DFT results

compound & symmetry & method & computed smallest direct gap [eV] \\
\hline
AuSc3O6 & P-1 & DFT-HSE06 & 3.67 \\